Computed values

gas-phase dissociative ionization e⁻ + FeCp → Fe + Cp⁺ + 2 e⁻ by PBE0-D3(BJ)//ωB97X-D3(BJ) (remark: not checked against measurements; a ground state's spin is unsure) → thermochemical threshold at 0 K 10.92 eV
the gas-phase ion-pair formation e⁻ + Al(vinyl) → Al⁺ + C2H3⁻ + e⁻ by CCSD(T)//ωB97X-D3(BJ) (remark: not checked against measurements) → thermochemical threshold at 0 K 8.72 eV
gas-phase dissociative electron attachment e⁻ + ZnCl2(PMe3) → ZnCl(PMe3) + Cl⁻ by ωB97M-V//ωB97X-D3(BJ) (remark: not checked against measurements) → thermochemical threshold at 0 K 1.10 eV
low-density amorphous InGaZnO<sub>4</sub> (4.75 g/cm³), Ga atom (bonded to 4 O; 3.98 Å from the defect) at an O vacancy holding one H (charge -1; as H on metal; the missing O was bonded to 1 Ga and 2 Zn; nearest metals Ga at 1.8 Å, Zn at 2.3 Å, Zn at 2.7 Å, In at 3.1 Å and Ga at 3.8 Å) by r²SCAN (remark: such values missed their lab check; a learned potential made the glass; metals trap two of the electrons, and in HSE06 such forms are almost never as stable as charge +1) → ⁷¹Ga quadrupole coupling constant (C_Q) 35.4 MHz, η<sub>Q</sub> 0.20